First-principles data

- LiSrOF in Pnma: r2SCAN modulus of rigidity (G) 46 GPa, Young's modulus of elasticity 115 GPa
- Na2HfTe3 in R-3: r²SCAN+rVV10 modulus of rigidity (G) 21 GPa, Young's modulus of elasticity 52 GPa
- intermetallic LuCu in Cmcm: r2SCAN modulus of rigidity (G) 20.9 GPa, Young's modulus of elasticity 57.7 GPa
- NiGeO₄ in Pnma: r²SCAN+rVV10 modulus of rigidity (G) 99 GPa, Young's modulus of elasticity 255 GPa
- KBaScPoO6 in P4/nmm: r2SCAN modulus of rigidity (G) 84 GPa, Young's modulus of elasticity 207 GPa
- Hf6AgHg in Pm-3: r²SCAN+rVV10 modulus of rigidity (G) 67 GPa, Young's modulus of elasticity 169 GPa
- copper silicide Cu₅Si in P6̄2m: r2SCAN modulus of rigidity (G) 46 GPa, Young's modulus of elasticity 127 GPa
- barium bismuth scandium oxide Ba₄BiSc₂O₆ in I4/mmm: r2SCAN modulus of rigidity (G) 40 GPa, Young's modulus of elasticity 101 GPa
- barium gallium oxide Ba₃Ga₂O₆ in I4/mmm: r2SCAN modulus of rigidity (G) 49 GPa, Young's modulus of elasticity 128 GPa
- intermetallic Hf₂Zr₄Ru₅Pt₂ in I4/mmm: r2SCAN modulus of rigidity (G) 86 GPa, Young's modulus of elasticity 225 GPa
- magnesium zinc sulfide MgZn₄S₅ in Imm2: r2SCAN modulus of rigidity (G) 33 GPa, Young's modulus of elasticity 86 GPa
- rhodium niobium oxide Rh₃Nb₄O₁₄ in P4₂/mnm: r2SCAN modulus of rigidity (G) 90 GPa, Young's modulus of elasticity 240 GPa
- aluminum rhodium oxide Al₃RhO₆ in R3: r2SCAN modulus of rigidity (G) 138 GPa, Young's modulus of elasticity 349 GPa
- HfV2O6 in C2/m: r²SCAN+U+rVV10 modulus of rigidity (G) 42 GPa, Young's modulus of elasticity 102 GPa
- B2O3 in Cmcm: r2SCAN modulus of rigidity (G) 42 GPa, Young's modulus of elasticity 99 GPa; vs measured: B2O3 (amorphous): shear modulus 6.4 GPa (solid-like (unrelaxed) modulus of the glass), Young's modulus 17.4 GPa (293 K)
- kravtsovite (PdAg₂S): r2SCAN modulus of rigidity (G) 15.3 GPa, Young's modulus of elasticity 43.4 GPa
- elpasolite Cs₂NaLuCl₆ in Fm3̄m: r²SCAN+rVV10 modulus of rigidity (G) 15 GPa, Young's modulus of elasticity 38 GPa
- vanadium sulfide V₇S₈ in P1̄: r2SCAN modulus of rigidity (G) 51 GPa, Young's modulus of elasticity 123 GPa
- BeGeN₂ in Pbam: r2SCAN modulus of rigidity (G) 151 GPa, Young's modulus of elasticity 365 GPa
- zinc sulfide ZnS in P6₄22: PBEsol modulus of rigidity (G) 42 GPa, Young's modulus of elasticity 108 GPa; vs measured: ZnS (phase not stated): Young's modulus 74 GPa; ZnS (sphalerite, F-43m): shear modulus 31.5 GPa (298 K)
- MgBe2Te3 in Cmc21: r2SCAN modulus of rigidity (G) 27 GPa, Young's modulus of elasticity 69 GPa
- CsCeZnS3 in Cmcm: r2SCAN modulus of rigidity (G) 14 GPa, Young's modulus of elasticity 36 GPa
- SiB₂S in I4̄2d: r2SCAN modulus of rigidity (G) 147 GPa, Young's modulus of elasticity 325 GPa
- bismuth rhodium telluride BiRh₂Te₃ in Pc: r2SCAN modulus of rigidity (G) 56 GPa, Young's modulus of elasticity 141 GPa